Calculated properties

With DFT (r2SCAN), we obtain for a neutral N vacancy in Th5N6H2 in R-3m a change in total supercell magnetisation on introducing a vacancy of 1 μB.